Computed values

Task: estimate the DFT (r2SCAN) result for half-Heusler HfRhSb.
Answer: bulk modulus 155 GPa

Q: What does r2SCAN+U give for rhombohedral CoFe<sub>3</sub>Sb<sub>2</sub>(PO<sub>4</sub>)<sub>6</sub> in R3, #146?
A: The formation energy is -2.1 eV per atom.

Q: What does DFT (r2SCAN) give for orthorhombic VPd<sub>2</sub>Pt<sub>5</sub> in Pbam, #55?
A: The mean Bader basin volume (V) is 9.2 Å³, the mean Bader basin volume (Pd) is 14.0 Å³ and the mean Bader basin volume (Pt) is 16.4 Å³.

Q: What does DFT (r2SCAN) give for orthorhombic FeRh<sub>14</sub>Cu in Amm2, #38?
A: The mean Bader charge (Fe) is 0.76 e, the mean Bader charge (Rh) is -0.07 e and the mean Bader charge (Cu) is 0.19 e.

Task: estimate the r2SCAN+rVV10 result for monoclinic Rb₂La₂USe₆ in C2/m, #12.
Answer: energy above hull 35 meV/atom, cohesive energy 4.85 eV/atom, density 4.93 g/cm³ and formation energy with spin-orbit coupling -1.915 eV/atom

Task: estimate the hybrid DFT (HSE06) result for Rb2VCl6 in Immm.
Answer: computed band gap 2.3 eV

Task: estimate the DFT (r2SCAN) result for orthorhombic ZnSn<sub>2</sub>O<sub>2</sub>(PO<sub>4</sub>)<sub>2</sub> in Fdd2, #43.
Answer: electrons per atom (filled shells, P 3p) 1.1, band centre from the valence band top (filled shells, P 3p) -4.95 eV, electrons per atom (filled shells, O 2p) 5.1 and band centre from the valence band top (filled shells, O 2p) -2.55 eV

Q: What does DFT (r2SCAN) give for monoclinic U<sub>2</sub>TaS<sub>6</sub> in P2<sub>1</sub>/c, #14?
A: The formation energy is -1.6 eV per atom.